First-principles data

gas-phase reaction MoOF4 + cyclo[OSiH2OSiH2] → MoO(OSiH2OSiH2F)F3, second reactant: a molecular model of a siloxane ring of two Si; surface modeled: silica / transition-state theory with Eckart tunneling on CCSD(T)//ωB97X-D3(BJ) (remark: not checked against measurements; overstated, as the saddle lies below the reactants; its basis overbinds saddles with such heavy atoms, so the barrier is probably too low) / log10 of the rate constant in cm³ molecule⁻¹ s⁻¹ (100 °C, high-pressure limit) -9.7 / log10 of the rate constant in cm³ molecule⁻¹ s⁻¹ (200 °C, high-pressure limit) -10.4 / log10 of the rate constant in cm³ molecule⁻¹ s⁻¹ (300 °C, high-pressure limit) -11.0 / log10 of the rate constant in cm³ molecule⁻¹ s⁻¹ (400 °C, high-pressure limit) -11.5
Mo5Si3 in I4/mcm, (100) surface, outer planes as cut: Si2/Mo2/Mo2/Si2 at depths of 0.0/0.6/1.0/1.6 Å, axes: 9.7 × 9.7 × 4.9 Å / optB88-vdW//rev-vdW-DF2 (remark: not checked against measurements) / surface energy (at mid-range chemical potentials) 2.37 J/m2
reaction Ru(C2H5)Cp(CO)2* → RuCp(CO)2* + C2H5* on Ru(10-11) / optB88-vdW//rev-vdW-DF2 (remark: this method puts whole depositions too far uphill) / reaction energy (each species adsorbed separately) -1.33 eV
gaseous AlF3(PMe3), name: trifluoro(trimethylphosphine)aluminium / ωB97X-D3(BJ) / Al-F distance (center to ligand) 1.670 Å / Al-P distance 2.397 Å / F-Al-F angle 116 degrees / smallest F-Al-P angle 101 degrees / largest F-Al-P angle 102 degrees
amorphous In-Zn-O with In:Zn = 1:5, O atom (bonded to 1 In and 3 Zn; 3.86 Å from the defect) at an O vacancy holding two H (charge +2; as one H on metal and a hydroxyl; the missing O was bonded to 3 In; nearest metals In at 2.1 Å, In at 2.2 Å, In at 2.9 Å, Zn at 3.5 Å and In at 3.6 Å) / LAK on r2SCAN geometries (remark: such values missed their lab check; a learned potential made the glass) / quadrupole coupling C_Q of ¹⁷O 1.49 MHz
hydrogen-passivated silicon (001) 2×1 surface having SB steps with rebonded edge atoms, reaction SnH4(g) + H* → SnH3* + H2(g) (exchange with a surface group; the two bonds swap partners) at a surface Si atom that is rebonded to a step, 4.73 nm² cell / r2SCAN+rVV10 (remark: not checked against measurements; a lower path may exist) / activation barrier (from the adsorbed state) 2.25 eV / transition-state energy (relative to the separated reactants) 2.00 eV / reverse barrier (from the adsorbed products) 2.48 eV / overall barrier (largest rise from any state to a later one, desorption included) 2.25 eV
adsorbate-free Ta (110) facet, S atom (in C2H5S; bonded to C, and to 4 Ta of the surface) of reacted EtSH (split into C2H5S (on Ta) and H (on Ta)), coverage 0.81 per nm² / r2SCAN on r2SCAN+rVV10 geometries (remark: other products may be lower) / Bader charge of S (ground state) -0.89 e / Bader charge of S (with the core hole, counting its charge) -0.73 e / adsorbate's gain of Bader electrons with the core hole (which overstates the charge transfer) 0.68
dehydrated amorphous SiO2 with 1.4 free OH groups per nm² and strained, exposed Si atoms, reaction Ru(tmm)(CO)3 → Ru(tmm)(CO)2* + CO (Ru(tmm)(CO)3 = tricarbonyl(trimethylenemethane)ruthenium) at a full inhibitor layer of aniline (bound by aniline → C6H6N* + H*; 1.4 per nm²), 1.45 nm² cell, gas at 10 Pa / transition-state theory on optB88-vdW//r2SCAN+rVV10 (remark: not checked against measurements; an unconfirmed saddle; one patch of a glass that a learned potential made; the slab has a lower form; with estimated vibrations) / log10 of the rate constant of the reaction from the adsorbed state in s⁻¹ (250 °C) -3.7
S in place of one Si atom 4.4 Å below the Co/Si-terminated CoSi(100) surface / rev-vdW-DF2 / height of S above the clean surface's top atoms -4.39 Å / displacement of S from the lattice site 0.06 Å / distance from S to the nearest Co 2.23 Å / Bader charge of S -0.58 e / largest displacement of a host atom 0.09 Å
low-density non-crystalline InGaZnO4 (mass density 4.75 g/cm³), nearest metal to an H on metal at an O vacancy holding two H (charge +2) / LAK ΔSCF on r2SCAN geometries (remark: not checked against measurements; a learned potential made the glass) / scatter (1σ) of the core-level Ga 2p binding-energy shift (over 6 sites where that is Ga) 0.45 eV
Si vacancy near the interface of nitrided SiO2 on 4H-SiC(11-20), 2.2 Å into the 4H-SiC from interface 1 / HISS (remark: one site in one model; a nearby site is lower; a lower state of another sort isn't counted; the same calculation in HSE06 missed its lab check) / transition level above valence band of 4H-SiC (-2/-3) 3.35 eV
V substituting for Ti in amorphous TiN, mean over sites / DFT (r2SCAN) (remark: not checked against measurements; a learned potential made the glass) / substitution energy (against bulk V and bulk Ti) 1.16 eV
amorphous In-Ga-Zn oxide (In:Ga:Zn = 1:1:2), O atom (bonded to 1 In, 1 Ga and 2 Zn; 2.55 Å from the defect) at an O vacancy (charge 0; the missing O was bonded to 1 In, 1 Ga and 2 Zn; nearest metals Zn at 1.6 Å, Zn at 1.7 Å, In at 2.1 Å, Ga at 2.9 Å and Ga at 3.7 Å) / LAK on r2SCAN geometries (remark: such values missed their lab check; a learned potential made the glass; includes a lasting rearrangement of the glass; the sign means little, as η is near 1) / quadrupole coupling C_Q of ¹⁷O -2.12 MHz
Ru adatom on suspended graphene with a double vacancy in which 4 of the edge carbons are substituted by N / RPBE on r2SCAN+rVV10 geometries (remark: not checked against measurements; leaving the opening costs more) / barrier to pass through the sheet from where it lands 0.12 eV
the first transition state in the aqueous cleavage of the Si-C bond of Si(OH)3-CH2SiH3 (a cluster model of SiC or SiCO) by OH⁻, 6 further explicit waters, etchant at 1 mol/L, associative path; at this point: Si-O forms / ωB97M-V/SMD//B3LYP-D4 / Si-C Wiberg bond order (bond to the leaving group) 0.75 / intrinsic atomic orbital charge on the central Si 1.80 e / intrinsic atomic orbital charge on the leaving C -1.12 e / Si-O Wiberg bond order (forming bond) 0.21
the gas-phase dissociation TeHCl⁻ → TeH⁻ + Cl / ωB97M-V//ωB97X-D3(BJ) (remark: not checked against measurements) / dissociation energy at 0 K 2.20 eV
gaseous bis(acetylacetonato)palladium (Pd(acac)2), C atom (bonded to H and 2 C; one of 2 alike), isolated molecule / r2SCAN ΔSCF on r2SCAN+rVV10 geometries (remark: its lab check passed, but lacked some of these elements) / core-level C 1s binding energy (from the vacuum level, calibrated to one measured line) 289.51 eV / core-level C 1s binding-energy shift (relative to C bonded to 4 H in gaseous CH4) -1.33 eV / initial-state part of the C 1s shift (relative to C bonded to 4 H in gaseous CH4) 0.28 eV / final-state (screening) part of the C 1s shift (relative to C bonded to 4 H in gaseous CH4) -1.61 eV
Pd vacancy on the Pd/Si-terminated (10-10) surface of Fe2P-type Pd2Si, ideal cut, lowest-energy termination / RPBE + transition-state theory with r2SCAN vibrations (remark: the same calculation in r2SCAN missed its lab check on pure metals' adatoms; the vibrations may not be converged with the k-points; a lower path may exist; the crystal distorts easily, so it may depend on the cell; may be far off, as the crystal is nearly unstable) / log10 of the defect's own diffusion coefficient in cm²/s at 300 °C (across [001]) -11.7 / log10 of the surface mass-transport diffusivity δD in cm³/s at 100 °C (across [001], stoichiometric crystal) -31.7 / log10 of the surface mass-transport diffusivity δD in cm³/s at 300 °C (across [001], stoichiometric crystal) -24.1 / log10 of the surface mass-transport diffusivity δD in cm³/s at 400 °C (across [001], stoichiometric crystal) -22.1
Ir(111) with one fcc-bound O atom per four top-layer Ir atoms (2×2 periodicity), N atom (bonded to 2 C and Ti, and to Ir of the surface; one of 2 alike) of intact adsorbed Ti(NMe2)4, coverage 0.98 per nm² / r2SCAN ΔSCF on r2SCAN+rVV10 geometries (remark: its lab check passed, but had no case like this; partly dissociated, with a bond stretched by over 18%) / core-level N 1s binding energy (from the Fermi level, calibrated to one measured line) 397.68 eV
CaF2(111), reaction Ca* + 2 F* + CH4(g) → Ca vacancy + CaF(CH3)(g) + HF(g) at a top Ca atom (originally bonded to 7 F), 1.52 nm² cell / HSE06-D3(BJ)//r2SCAN+rVV10 (remark: r2SCAN+rVV10 missed its lab check on which materials etch) / overall reaction energy per atom removed 9.09 eV
*CHOH → *HCO + *H over Mo(321) / r2SCAN+rVV10//rev-vdW-DF2 (remark: not checked against measurements) / reaction energy (each species adsorbed separately) -1.71 eV
HfN in Fm-3m, cubic, migration of the H interstitial, no tunneling, under 1 bar of H2, as if the solution stayed dilute and no compound formed / RPBE + harmonic transition-state theory on rescaled r2SCAN geometries and vibrations (remark: not checked against measurements) / log10 of the permeability in atoms/(m s) (100 °C) -20.6 / log10 of the permeability in atoms/(m s) (400 °C) -2.8 / log10 of the permeability in atoms/(m s) (800 °C) 5.5
amorphous In-Ga-O with In:Ga = 1:1, In atom (bonded to 6 O; 3.20 Å from the defect) at an O vacancy (charge +2; the missing O was bonded to 1 In and 2 Ga; nearest metals Ga at 1.8 Å, In at 2.3 Å, Ga at 2.7 Å, Ga at 2.8 Å and In at 3.2 Å) / HSE06 on r2SCAN geometries (remark: such values missed their lab check, which had only other elements; a learned potential made the glass; includes a lasting rearrangement of the glass) / quadrupole coupling C_Q of ¹¹⁵In 165 MHz
amorphous In-Zn oxide (In:Zn = 1:1), O atom (neighbours Zn at 2.08 Å (which has 4 O), In at 2.11 Å (5 O), In at 2.23 Å (6 O), In at 2.25 Å (5 O)), defect-free, quenched sample 2 / DFT (r2SCAN) (remark: not checked against measurements; a learned potential made the glass) / initial-state O 1s binding-energy shift (relative to its element's mean in the defect-free film) 0.41 eV
additional O atom in a-Ta50N32O18, in one cell, at the highest saddle of the easiest endless path, with nearby atoms Ta 1.94, Ta 2.01, Ta 2.10 Å away, without zero-point energy / DFT (r2SCAN) (remark: not checked against measurements; exchange with the host's own atoms wasn't searched, and may be easier; for H in metallic glasses such barriers are mostly above the measured ones; a learned potential made the glass) / activation energy of permeation (per atom, from triplet O2 gas) -1.46 eV / activation energy of diffusion 2.55 eV
non-crystalline TiO2, reaction Ti-O + NH3 → Ti-NH2 + H-O of one molecule with one Ti-O bond, at one 1.92 Å bond picked as typical, with the attacked Ti bonded to 6 O, and the leaving O to 3 Ti at angles of 97° and 155° to the bond / PBE0-D3(BJ) on r2SCAN+rVV10 geometries (remark: the same calculation in r2SCAN+rVV10 missed its lab check on reaction energies; a learned potential made the glass; other bonds change too; the search is unsure in glasses with a metal; the attacked bond doesn't fully break) / reaction energy (from the free gas and the empty glass, negative if favourable) 1.05 eV
BaMg2Ge2 in I4/mmm, tetragonal, r2SCAN structure / r2SCAN + Boltzmann transport with a constant mean free path (remark: not checked against measurements) / transverse orbital magnetoresistance Δρ/ρ (averaged over three axes, with field times mean free path at 100 T nm) 3.2 % / transverse orbital magnetoresistance Δρ/ρ (averaged over three axes, with field times mean free path at 1000 T nm) 110 % / longitudinal orbital magnetoresistance Δρ/ρ (averaged over three axes, with field times mean free path at 100 T nm) 0.88 % / longitudinal orbital magnetoresistance Δρ/ρ (averaged over three axes, with field times mean free path at 1000 T nm) 7.7 %
AlH(N(CH3)2)2 adsorbed on Al-terminated RuAl(100) / detailed balance with unit sticking on RPBE//rev-vdW-DF2 (remark: the same calculation in rev-vdW-DF2 missed its lab check on binding energies) / log10 of the desorption rate constant in s⁻¹ (200 °C) 0.1 / log10 of the desorption rate constant in s⁻¹ (300 °C) 3.5 / log10 of the desorption rate constant in s⁻¹ (400 °C) 5.9
hydroxylated w-ZnO(0001) with a bridging OH density of 5.6 nm⁻², band of the bend of OH bonded to three Zn (the lower in wavenumber of 2 such; one mode per cell) at the reacting site before the step O-H* + SiMe3(NMe2) → O-SiMe3* + HNMe2, 1.1 nm² cell / r2SCAN+rVV10 (remark: not checked against measurements; the slab has an unscreened polarization field; less sure, as it couples to atoms that were held) / infrared intensity (per cell, field normal to the surface) 0.0 km/mol
N dangling bond (backed by two Si) with added H near the interface of SiO2 on Si3N4, 6.6 Å into the amorphous Si3N4 from interface 2 / DFT (r2SCAN) (remark: one site in one model; this method missed its lab check) / N-H bond length (charge state 0) 1.014 Å / harmonic N-H stretch wavenumber (charge state 0) 3464 cm-1 / anharmonic N-H stretch wavenumber (charge state 0) 3290 cm-1 / harmonic N-D stretch wavenumber (charge state 0) 2531 cm-1 / anharmonic N-D stretch wavenumber (charge state 0) 2438 cm-1
one Mo atom on a free-standing trigonal-prismatic (1H) TaS2 monolayer lacking one S atom in the upper face and the S atom directly beneath it / rev-vdW-DF2 (remark: not checked against measurements) / barrier to pass through the sheet from where it lands 2.26 eV
single gas-phase pair of neutral K and Xe atoms, lowest electronic state found, relative to the separate atoms / scalar-relativistic Hartree-Fock (remark: not checked against measurements) / interaction energy (3.25 Å apart) 0.342 eV / interaction energy (3.5 Å apart) 0.214 eV / interaction energy (3.75 Å apart) 0.146 eV